First-principles data

We ran LDA on r2SCAN+rVV10 geometries on a free-standing Hf0.5Zr0.5O2 slab (parent phase: tetragonal P42/nmc, orientation: (110), cation layers: 12) (Miller indices referred to a 3.6 × 3.6 × 5.2 Å cell, alternating Hf and Zr planes, clean surface) (remark: not checked against measurements) and found that its energy of the crystal that it was cut from relative to the bulk monoclinic (P21/c) phase is 84.7 meV per cation.
We ran r2SCAN+rVV10 on the reaction O-H* + HfCp(NMe2)3 → O-Hf(C5H5)(NMe2)2* + HNMe2 (HfCp(NMe2)3 = (cyclopentadienyl)tris(dimethylamido)hafnium) on amorphous HfO2 with 6.7 OH/nm² (supercell area of 1.19 nm²) (remark: one patch of a glass that a learned potential made) and found that its length of the new Hf-O bond in the product is 2.20 Å.
We ran B2GP-PLYP-D3(BJ)//ωB97X-D3(BJ) on the gas-phase ion-pair formation e⁻ + Al(iPr) → Al⁺ + iPr⁻ + e⁻ (remark: not checked against measurements) and found that its thermochemical threshold energy at 0 K is 8.75 eV.
We ran DD-PBE0 on HSE06 geometries on the complex formed by Zn on a lattice site and As on a lattice site in c-elemental silicon (charge +1, spin 1, about C3v symmetry, nucleus: Si with 3 Si at 2.33 to 2.35 Å and 1 Zn at 2.44 Å, 2.44 Å from the atom with the most spin, mean of 3 alike) (remark: the ground state is unsure; probably depends on the cell's size; the isotropic part lacks core polarization) and found that its isotropic ²⁹Si hyperfine coupling a is -21.2 MHz and its axial ²⁹Si hyperfine coupling b (A∥ = a + 2b) is -10.8 MHz.
We ran r2SCAN ΔSCF on r2SCAN+rVV10 geometries on a surface Al atom (bonded to 6 Al, and to Cl and Mo of the adsorbate; 0.4 Å above the adsorbate-free surface's top heavy atom) beside intact adsorbed MoO2Cl2 on clean Al(111) (adsorbed at an areal density of 0.91/nm²) (remark: its lab check passed, but had no case like this; partly dissociated, with a bond stretched by over 18%; at best metastable, as a reacted form is lower) and found that its core-level Al 2p3/2 binding energy (from the Fermi level, calibrated to one measured line) is 73.12 eV, its core-level Al 2p3/2 binding-energy shift (relative to the substrate's own line) is 0.47 eV, its initial-state part of the Al 2p3/2 shift (relative to the substrate's own line) is 0.47 eV and its final-state (screening) part of the Al 2p3/2 shift (relative to the substrate's own line) is 0.00 eV.
When the etch step (*Si)2(*SiH)GeH + HCl(g) → (*Si)2GeHCl + *SiH2 (HCl breaking the Ge-Si dimer bond) on Si0.5Ge0.5(100)-(2×1) slab with every dimer atom bonded to a single H (initial Ge site coordination: 1 H at 1.54 Å + 3 Si at 2.40/2.41/2.44 Å, A_cell = 1.22 nm²) is calculated with r2SCAN+rVV10 (remark: one random arrangement of the alloy), the length of the new Ge-Cl bond in the product is 2.18 Å and the length of the new Si-H bond in the product is 1.48 Å.
We ran PBE0-D3(BJ)//ωB97X-D3(BJ) on the gas-phase dissociation Ti(MeCp)I3 → Ti(MeCp)I2 + I (remark: not checked against measurements) and found that its bond dissociation energy at 0 K is 2.27 eV.
We ran r2SCAN+rVV10 on the reaction Al* + F* + CH4(g) → Al(CH3)* + HF(g) at a top Al atom (originally bonded to 5 F) on AlF3 (amorphous) (cell area 1.39 nm²) (remark: not checked against measurements; one site of one small amorphous model) and found that its reaction energy of the ligand's uptake is 1.95 eV.
When the reaction RuO4 → RuO3* + O* at a full inhibitor layer of trimethoxy(phenyl)silane (bound by SiPh(OMe)3 → SiC8H11O2* + CH3O*; 1.1 per nm²), less one molecule per cell, on clean TiN(100) (1.78 nm² surface unit cell, gas-phase pressure of 10 Pa) is calculated with transition-state theory on rev-vdW-DF2//r2SCAN+rVV10 (remark: not checked against measurements; an unconfirmed saddle; other bonds change too; with estimated vibrations), the log10 of the net rate per site in s⁻¹, ignoring competing reactions (150 °C) is 4.3, the log10 of the net rate per site in s⁻¹, ignoring competing reactions (250 °C) is 4.3 and the log10 of the net rate per site in s⁻¹, ignoring competing reactions (350 °C) is 4.2.
When ML GeS (structure type: SnS) (armchair lattice constant changed by +2%, zigzag unchanged, internal coordinates relaxed from a polar input structure) is calculated with r²SCAN (remark: not checked against measurements), the 2D stress along the armchair axis (positive if tensile) is 0.31 N/m and the 2D stress along the zigzag axis (positive if tensile) is 0.30 N/m.
When polar orthorhombic (Pca21) HfO2 with Zr on 75% of the cation sites (stress-free, one Zr24Hf8O64 SQS, monodomain, 1 = long axis, 3 = polarization direction with fluorite as the nonpolar reference) is calculated with LDA (remark: not checked against measurements), the elastic constant C11 is 412 GPa, the elastic constant C22 is 401 GPa, the elastic constant C33 is 381 GPa, the elastic constant C23 is 135 GPa, the elastic constant C13 is 131 GPa and the elastic constant C12 is 169 GPa.
When the lithium–tellurium neutral-atom pair in isolation (stationary Li atom bombarded by Te at the stated lab energy, classical treatment, repulsive wall only, lowest state found) is calculated with scalar-relativistic r2SCAN (remark: not checked against measurements), the nuclear stopping cross section (at 1939 eV) is 430 eV Å², the nuclear stopping cross section (at 5816 eV) is 685 eV Å², the nuclear stopping cross section (at 19386 eV) is 951 eV Å² and the nuclear stopping cross section (at 58159 eV) is 1140 eV Å².
When Ag at an Ru site in a-Ru37Ta37N26 (averaged over sites) is calculated with r²SCAN (remark: not checked against measurements; a learned potential made the glass; only 1 site gave a value; sites were chosen for an easy hop of the host's atom), the binding energy to a neighbouring Ru vacancy (positive if they attract) is -0.06 eV.
We ran HSE06 on r2SCAN geometries on an O atom (bonded to 2 Ga and 1 Zn at 1.83 to 2.02 Å) in amorphous GaZnO_x (Ga/Zn = 1/1) (quenched sample no. 2, free of defects) (remark: such values missed their lab check; a learned potential made the glass) and found that its quadrupole coupling C_Q of ¹⁷O is 4.63 MHz.
When ZrF4 + SiCl2 → Zr(SiCl2F)F3 (insertion, gas phase) is calculated with ωB97X-D3(BJ), the Zr-F distance (reacting bond in the first reactant) is 1.90 Å, the Zr-F Mayer bond order (reacting bond in the first reactant) is 0.92 and the Hirshfeld charge on the Zr in the first reactant is 1.06 e.
When the surface step MoO2F2* + B* → MoO2F* + BF* on an Mo(110) slab carrying 23.2 preadsorbed B atoms per nm² (A = 1.12 nm²) is calculated with harmonic transition-state theory on RPBE//rev-vdW-DF2 (remark: may be too fast, as any rise to the separated fragments isn't counted), the log10 of the forward rate constant in s⁻¹ (200 °C, per site at unit coverages) is 4.4, the log10 of the forward rate constant in s⁻¹ (300 °C, per site at unit coverages) is 5.8 and the log10 of the forward rate constant in s⁻¹ (400 °C, per site at unit coverages) is 6.8.
When cleavage of chlorine from surface-bound Al(C2H5)Cl2, with Al(C2H5)Cl and Cl both staying adsorbed, on Al3Ta(110) terminated by aluminum is calculated with rev-vdW-DF2, the Al-Cl distance in the transition state (breaking bond) is 5.32 Å, the magnitude of the transition state's imaginary frequency (rigid slab) is 21 cm-1, the net Bader charge on the adsorbate in the transition state is -1.11 e and the zero-point correction to the forward barrier is -0.01 eV.
When a single vacancy in fcc iridium (in the lowest-energy configuration along its migration path) is calculated with r²SCAN (remark: the same calculation in PBEsol missed its lab check), the isotropic principal value of the elastic dipole (positive if it expands the crystal) is -12.7 eV.
When gaseous SiHF (name: fluorosilylene) is calculated with PBE0-D3(BJ)//ωB97X-D3(BJ), the vertical ionization energy is 9.57 eV and the adiabatic ionization energy is 9.32 eV.
We ran rev-vdW-DF2 on the bond scission of adsorbed CH2NH that gives CHNH* and H* on platinum (111) and found that its C-H distance in the transition state (breaking bond) is 1.36 Å, its magnitude of the transition state's imaginary frequency (rigid slab) is 663 cm-1, its net Bader charge on the adsorbate in the transition state is -0.04 e and its zero-point correction to the forward barrier is -0.18 eV.
We ran PBEsol ΔSCF on r2SCAN+rVV10 geometries on a surface N atom (bonded to 3 Al, and to Al of the adsorbate; 1.7 Å below the adsorbate-free surface's top heavy atom) beside the adsorbed product of the step N-H* + AlMe2Cl → N-AlMeCl* + CH4 on AlN(10-10), with one NH2 on each top Al and one H on each top N (coverage 1.08 per nm²) (remark: its lab check passed, but had no case like this; the product may have lower forms) and found that its core-level N 1s binding energy (from the vacuum level of the adsorbate-free surface, calibrated to one measured line) is 401.14 eV and its core-level N 1s binding-energy shift (relative to the substrate's own line) is 0.19 eV.
When an I atom (bonded to Hf, and to 2 Ru of the surface; one of 2 alike) of intact adsorbed HfI4 on clean Ru(0001) (adsorbed at an areal density of 0.99/nm²) is calculated with PBEsol ΔSCF on r2SCAN+rVV10 geometries (remark: its lab check passed, but had no case like this; partly dissociated, with a bond stretched by over 18%), the core-level I 3d5/2 binding energy (from the Fermi level, calibrated to one measured line) is 620.13 eV.
We ran TASK on near-interfacial V_O in an amorphous SiO2/InGaZnO4 bilayer, both layers amorphous (z = 4.1 Å into a-SiO2 (z = 0 at interface 1), bonding neighbors: 2 Si) (remark: one site in one model; not converged with the cell's size; the same calculation in HSE06 missed its lab check) and found that its effective correlation energy U (charge +1) is -0.66 eV.
We ran r²SCAN on K at an interstitial site in bixbyite diindium trioxide (Ia-3, No. 206) (in the lowest-energy configuration along its migration path) (remark: a rival form or path lies close; not checked against measurements) and found that its relaxation volume (charge +1, Fermi level at the valence band top) is 20.1 Å³ and its relaxation volume (charge +1, Fermi level at the conduction band bottom) is 25.5 Å³.
When the CCCC_ads → CCC_ads + C_ads step on Si-terminated TiSi2(111) with the C54 structure is calculated with r2SCAN+rVV10//rev-vdW-DF2 (remark: not checked against measurements; the surface itself rearranges), the reaction energy (each species adsorbed separately) is -0.49 eV.
We ran ωB97M-V/SMD//B3LYP-D4 on the first transition state in the aqueous cleavage of the Si-H bond of Si(SiH3)(NH2)(OH)-H (a cluster model of silicon with nitrogen) by OH⁻ (3 further explicit waters, etchant at 1 mol/L, associative path; at this point: Si-O forms and H transfer) and found that its Si-H Wiberg bond order (bond to the leaving group) is 0.85, its intrinsic atomic orbital charge on the central Si is 1.16 e, its intrinsic atomic orbital charge on the leaving H is -0.23 e and its Si-O Wiberg bond order (forming bond) is 0.15.
When a Si atom (bonded to 4 O at 1.59 to 1.61 Å; 6.1 Å into the amorphous SiO2 from the interface) in a stack of SiO2 on Si(001) (model 3) is calculated with HSE06 ΔSCF (remark: atoms' shifts narrowly missed their lab check; one small model of the interface; the frozen core made Si's shifts 12% too large in test molecules; includes this model's interface dipole), the core-level Si 2p binding-energy shift (relative to the mean line inside the Si) is 4.04 eV.
When interstitial H near the SiO2/4H-SiC interfaces on both polar faces (1.1 Å into the amorphous SiO2 from interface 2, the C face, (000-1), of 4H-SiC against SiO2, bonded to 1 O at charge +1, bonded to 1 O at charge -1) is calculated with HSE06 (remark: one site in one model; this method missed its lab check), the isotropic C-13 hyperfine coupling of the atom with the most spin (charge state 0) is 106.2 MHz.
When the reaction in which aqueous F⁻ cleaves the Si-H bond of Si(OH)2F-H (3 extra explicit H2O, [etchant] = 1 M, associative alternative to the lowest pathway found) is calculated with DLPNO-CCSD(T)/CBS//B3LYP-D4 plus ωB97M-V/SMD solvation (remark: this method missed its lab check), the Gibbs energy barrier at 25 °C (largest rise from the reactants or any minimum reached first) is 96.8 kJ/mol.
When polar orthorhombic (Pca21) Hf0.5Zr0.5O2 with Te on 12.5% of the cation sites (σ = 0, Hf14Zr14Te4O64 SQS (one configuration), homogeneous P reversal through P4_2/nmc) is calculated with r2SCAN+rVV10 (remark: this method missed its lab check; the tetragonal structure is distorted; real films switch at far lower fields), the intrinsic coercive field from the path's steepest slope (forward) is 23.5 MV/cm and the intrinsic coercive field from the path's steepest slope (backward) is 38.6 MV/cm.
We ran HSE06 on h-BN (monolayer, free-standing), defect: Re_B (remark: depends on the cell's size; a hybrid suits the metal reservoir poorly; not checked against measurements) and found that its formation energy when neutral (from hcp Re and α-B) is 8.67 eV.
We ran r2SCAN+rVV10//rev-vdW-DF2 on the reaction CH2CHC* → CHCHC* + H* on Ni-terminated δ-Ni2Si(100) (axes b < a < c) (remark: not checked against measurements) and found that its reaction energy (each species adsorbed separately) is 0.02 eV.